First-principles data

When Pb adatom on free-standing 1L 1H-WSe2 with one V_W point defect is calculated with RPBE on r²SCAN+rVV10 geometries (remark: not checked against measurements; assumes that the spin changes freely; leaving the opening costs more), the penetration barrier through the sheet from the most stable site is 1.27 eV.

We ran r²SCAN+rVV10 on single Pt atom on suspended single-layer InSe with one V_Se in the top face (remark: not checked against measurements) and found that its penetration barrier through the sheet from the most stable site is 3.29 eV.

We ran HSE06+rVV10 on r²SCAN+rVV10 geometries on single iron adatom on suspended monolayer MoTe2 (1H polytype) without defects (remark: not checked against measurements; assumes that the spin changes freely) and found that its penetration barrier through the sheet from the most stable site is 2.01 eV.

When Pd adatom on a free-standing 1T-TiS2 monolayer with a nearest-neighbour S divacancy across the layer, one vacancy in the top and one in the bottom face is calculated with rev-vdW-DF2 on r²SCAN+rVV10 geometries (remark: not checked against measurements; the empty opening is metastable; assumes that the spin changes freely), the penetration barrier through the sheet from the most stable site is 0.55 eV.

When Y (single atom) / free-standing pristine 1L 1T-SnS2 is calculated with RPBE on r²SCAN+rVV10 geometries (remark: not checked against measurements; a lower path may be missing), the penetration barrier through the sheet from the most stable site is 3.48 eV.

When Re (single atom) / free-standing pristine 1L 1T-TiS2 is calculated with rev-vdW-DF2 on r²SCAN+rVV10 geometries (remark: not checked against measurements), the penetration barrier through the sheet from the most stable site is 1.69 eV.

We ran HSE06+rVV10 on r²SCAN+rVV10 geometries on Pt single atom on free-standing 1L 1H-MoS2 with an opposite-face S divacancy at minimum separation, at 6% biaxial tensile strain (remark: not checked against measurements; this method shows no barrier at that structure) and found that its penetration barrier through the sheet from the most stable site is -0.03 eV.

We ran rev-vdW-DF2 on single Rh atom on freestanding 1H-NbS2 monolayer with one S vacancy in the top S layer (remark: not checked against measurements) and found that its penetration barrier through the sheet from the most stable site is 1.64 eV.